{"formula": "Ga2Zn2VZrHf2", "sg": "C222", "xc": "DFT (PBEsol)", "longitudinal speed of sound in a polycrystal [km/s]": 4.616, "transverse speed of sound in a polycrystal [km/s]": 2.465, "elastic Debye temperature [K]": 321.8}
{"formula": "Li2CdI4", "sg": "P-42m", "xc": "r2SCAN meta-GGA", "volume [Å³ per atom]": 37}
{"formula": "La3PS2", "sg": "Immm", "xc": "r2SCAN meta-GGA", "calculated band gap [eV]": 0.0}
{"formula": "WMoF10", "sg": "P-1", "xc": "DFT-LDA", "volume [Å³ per atom]": 12}